Computed values

Compound; Space group; Functional; Computed minimum direct energy gap [eV]; Computed band gap in the presence of spin-orbit coupling [eV]
KTl2VCl5; Immm; r²SCAN+U+rVV10; 2.64; 2.38